Calculated properties

| Compound | Space group | Case | Functional | Remark | Result |
|---|---|---|---|---|---|
| sapphire (Al2O3) | - | complex of Al-site Si and an interstitial H atom, M_tot = 1 μ_B at q = -1, M_tot = 0 μ_B at q = -2, metastable state at q = -2 | r2SCAN | - | mass-weighted displacement ΔQ between the charge states (-1/-2) 1.64 amu^½ Å; largest displacement of an atom between the charge states (-1/-2) 0.14 Å |
| w-AlN | - | Al-on-N antisite defect, total magnetic moment 1 μB for q = -1 and 0 μB for q = -2 | HISS | - | mass-weighted displacement ΔQ between the charge states (-1/-2) 1.47 amu^½ Å; largest displacement of an atom between the charge states (-1/-2) 0.14 Å |
| HfZrO4 | Pc | Au on Hf's site, net spin 1 μB at charge -2 and 0 μB at charge -3 | DD-r2SCAN | it has rearranged away from the named sites | mass-weighted displacement ΔQ between the charge states (-2/-3) 12.18 amu^½ Å; largest displacement of an atom between the charge states (-2/-3) 0.80 Å |
| monoclinic HfO2 | P21/c | Ba on Hf's site next to a vacancy of O, on the O site with 3 Hf neighbours at a mean 2.08 Å, net spin 0 μB at charge 0 and 1 μB at charge -1 | DD-r2SCAN | - | mass-weighted displacement ΔQ between the charge states (0/-1) 4.23 amu^½ Å; largest displacement of an atom between the charge states (0/-1) 0.40 Å |
| bixbyite In2O3 | Ia-3 | Zn on In's site next to a vacancy of In, on the In site with 6 O neighbours at a mean 2.18 Å and the In site with 6 O neighbours at a mean 2.19 Å, net spin 0 μB at charge -2 and 1 μB at charge -3, in a metastable form at charge -2 | DD-r2SCAN | one charge is never the lowest (negative U); the pair isn't bound at some charges | mass-weighted displacement ΔQ between the charge states (-2/-3) 7.35 amu^½ Å; largest displacement of an atom between the charge states (-2/-3) 1.35 Å |
| diamond cubic Si | Fd-3m | complex of substitutional Au and an interstitial Mn atom, total magnetic moment 3 μB for q = +1 and 4 μB for q = 0 | r2SCAN | may be a broken-symmetry spin state | mass-weighted displacement ΔQ between the charge states (+1/0) 1.41 amu^½ Å; largest displacement of an atom between the charge states (+1/0) 0.07 Å |
| 4H-SiC | P63mc | complex of a Si-on-C antisite defect and an interstitial F atom, at the h site of C, total magnetic moment 0 μ_B for q = +1 and 1 μ_B for q = 0, metastable configuration for q = +1 | DD-r2SCAN | one charge is never the lowest (negative U) | mass-weighted displacement ΔQ between the charge states (+1/0) 5.54 amu^½ Å; largest displacement of an atom between the charge states (+1/0) 0.93 Å |